{"formula": "CrCu2RbS4", "sg": "Ama2, orthorhombic", "xc": "r2SCAN meta-GGA", "site moments (Cr) [μB]": 1.31}
{"formula": "ZnCuBi2Ba2F14", "sg": "C2/c, monoclinic", "xc": "r2SCAN+U", "site moments (Cu) [μB]": 0.80}
{"formula": "Sc5Si2Bi", "sg": "I4/mcm", "xc": "r2SCAN meta-GGA", "site moments (Si) [μB]": -0.03, "site moments (Bi) [μB]": -0.05}
{"formula": "ScYCa2", "sg": "P4mm, tetragonal", "xc": "r2SCAN meta-GGA", "site moments (Y) [μB]": 0.21, "site moments (Sc) [μB]": 0.24}